| crystal | symmetry | functional | remark | result |
|---|---|---|---|---|
| KAsTe2 | R3m | PET-MAD-S 1.6+D3(BJ) (machine-learned potential) | without LO-TO splitting | top zone-centre optical mode 190 cm⁻¹ |
| InPt7 | #225 | HSEsol+SOC | - | volume 15.2 Å3/atom |
| SnTi2 | #189 | DFT (r2SCAN) | - | density 6.374 g/cm^3; average nearest-neighbour interatomic distance 2.908 Å; cell length a 5.259 Å; lattice constant c 4.665 Å; avg. NN distance at the Sn site (12 neighbors) 2.967 Å |
| Cu2Ti3Hf | #99 | DFT (PBEsol) | - | electron-phonon resistivity at 300 K 35.2 μΩ cm |